crystal	symmetry	method	result
SnSb2Se5	P1	r²SCAN+rVV10 shifted to the HSE06 gap	refractive index at 589 nm (at 37° from b) 2.85; refractive index at 589 nm (at 40° from a) 3.11; refractive index at 589 nm (at 5° from c) 3.29
CaCu₉Ge₄	I4/mcm	r2SCAN	field gradient Vzz (Ca) -0.43 ×10²¹ V/m²; field gradient's asymmetry (Ca) 0.00; quadrupole coupling size (Ca) 0.421 MHz; highest NQR line (Ca) 0.090 MHz; field gradient Vzz (Ge) -6.18 ×10²¹ V/m²; field gradient's asymmetry (Ge) 0.89